Computed values

According to DFT-PBE, orthorhombic ordered CaSn0.5Ge0.5 (space group Amm2, no. 38) has an a-axis lattice constant of 4.208 Å, a length of lattice vector b of 4.715 Å, a cell parameter along the c axis of 11.29 Å, a ρ of 4.026 g/cc, an average distance from each atom to its closest neighbor of 2.975 Å and a shortest nearest-neighbor distance of 2.787 Å.
According to DFT-PBEsol, a (001)-oriented film of In (t ≈ 7 Å, outermost In atoms replaced with Ni) has a work function φ of 4.1 eV.
At the hybrid DFT (HSE06) level, chlorine substituting for oxygen (4-fold site) in tetragonal SrPbTi2O6 (strontium lead titanium oxide) (space group P4mm, no. 99) (dopant: Cl, 16.7%) shows a calculated energy separation between the highest filled and lowest empty states of 1.573 eV, a net magnetic moment of the simulation cell (spin only) of 1 μB and a max. atomic spin moment m_s of 0.842 μB.
At the DFT (LDA) level, a monoclinic intermetallic PdNi(100) slab (space group C2/m, no. 12) (slab thickness = 12.8 Å) (remark: doubtful: it includes the strain energy of another functional's geometry) shows a specific surface energy of 2.3 J/m².
At the DFT-PBE level, rhombohedral HfZr3Ni7Ge6 (hafnium zirconium nickel germanide) (space group R-3m, no. 166) shows a ρ of 8.612 g/cc, an average distance from each atom to its closest neighbor of 2.548 Å, an a-axis lattice constant of 11.19 Å, a cell parameter along the c axis of 6.926 Å, an average distance from Hf to its 12 nearest neighbors of 2.817 Å and an average distance from Zr to its 12 nearest neighbors of 2.837 Å.
At the PET-MAD-S 1.6 (machine-learned potential) level, a rhombohedral ordered AlP0.5As0.25Sb0.25(11-20) slab (space group R3m, no. 160) (slab thickness = 10.1 Å) shows a specific surface energy of 0.7 J/m².
According to PBE+D3(BJ), monoclinic NbWSe2S2 (space group Pm, no. 6) has an average volume per atom of 19 A^3/atom.
At the DFT-PBE level, the (110) surface of ZrSiO4 (space group F-43m) (11.7 Å film) (remark: doubtful: it includes the strain energy of another functional's geometry) shows a specific surface energy of 1.4 J/m².
According to DFT-PBE, rhombohedral ordered Ba0.5Sr0.5HfPt2Bi2 (space group R3m, no. 160) (remark: doubtful: it includes the strain energy of another functional's geometry) has a ΔE_f of -0.7 eV/atom.
According to revPBE, monoclinic ordered Cd0.2Zn0.8S0.2Se0.8 (space group Cm, no. 8) has a calculated largest eigenvalue gap in the neighborhood of the Fermi level of 1.184 eV and a calculated energy separation between the highest filled and lowest empty states of 1.184 eV.
At the DFT-PBE level, orthorhombic W2MoSi6 (tungsten molybdenum silicide) (space group Fmmm, no. 69) shows an a-axis lattice constant of 4.561 Å, a length of lattice vector b of 7.869 Å and a cell parameter along the c axis of 13.68 Å.
At the DFT-PBE level, a neutral arsenic antisite on the indium site in rhombohedral InGaNAs (space group R3m, no. 160) (28-atom cell, μ_i = μ_i(pure element)) shows an E_f of 2.1 eV.